Calculated properties

Task: estimate the TM result for SnSeTe (110) (#12) (15.1-Å-thick slab).
Answer: electronic density of states near the Fermi level (within about 0.2 eV) 0.350 states/eV per atom

Q: What does r²SCAN+SOC give for the (100) surface of AuCu5 (Cmmm) (9.2 Å film) (remark: doubtful: the k-mesh, or the interpolation on it, may be too coarse)?
A: The electronic density of states near the Fermi level (within about 0.2 eV) is 0.403 states/eV per atom.

Q: What does r2SCAN give for Nb4NiInC2 (11-20) (#187) (6.2-Å-thick slab)?
A: The electronic density of states near the Fermi level (within about 0.2 eV) is 0.620 states/eV per atom.

Q: What does HSE06 give for La2RuFeSi4 (010) (#38) (6.3-Å-thick slab)?
A: The electronic density of states near the Fermi level (within about 0.2 eV) is 0.382 states/eV per atom, the spin polarization ratio near the Fermi energy is 3.25 % and the max. atomic spin moment ms is 2.758 Bohr magnetons.

Q: What does PBEsol give for the (11-20) surface of Ta2V2CN3 (P3m1) (7.8 Å film)?
A: The electronic density of states near the Fermi level (within about 0.2 eV) is 0.641 states/eV per atom.

Task: estimate the HSE06 result for KLiHgF6 (#149).
Answer: electronic density of states near the Fermi level (within about 0.2 eV) 0.921 states/eV per atom

Task: estimate the optB88-vdW result for Nb2MoGa2 (101) (#127) (10.9-Å-thick slab).
Answer: electronic density of states near the Fermi level (within about 0.2 eV) 0.609 states/eV per atom

Q: What does MS-B86bl give for MoIr3Al2 (110) (#123) (12.2-Å-thick slab)?
A: The electronic density of states near the Fermi level (within about 0.2 eV) is 0.523 states/eV per atom.